Calculated properties

## Zr5Ir4Co (#123)
SevenNet-l3i5 (machine-learned potential) results
minimum optical phonon frequency ω_min at the Γ point (imaginary modes negative): 25.63 cm^-1

## BaSnSb2O8 (#12)
MACE-MPA-0 (machine-learned potential) results
minimum optical phonon frequency ω_min at the Γ point (imaginary modes negative): -32.21 cm^-1

## uranium dialuminide (#227), +0.8% uniaxial strain along [001]
GGA-PBEsol results
minimum optical phonon frequency ω_min at the Γ point (imaginary modes negative): 10.28 cm^-1

## ZrTi2S (Cmcm)
HSE results
minimum optical phonon frequency ω_min at the Γ point (imaginary modes negative): 126.4 cm^-1